Calculated properties

| Compound | System | Theory | Remark | ΔE for moving the solute from its most stable bulk Ru site to the segregation site (negative = downhill) [eV] |
|---|---|---|---|---|
| Zr diffusion along the (11-22)[1-100] symmetric tilt grain boundary in hcp Ru | - | RPBE | the same calculation in r2SCAN missed its lab check | -0.55 |
| N diffusion along the coincidence interface of Ru(0001) with N-terminated TiN(111) | matched at 16:13 surface cells, rotated by 13.9°, TiN strained by 0.3% and 0.3% | r²SCAN | this method missed its lab check; an idealized interface; some host atoms leave their sites in the lowest form | -0.80 |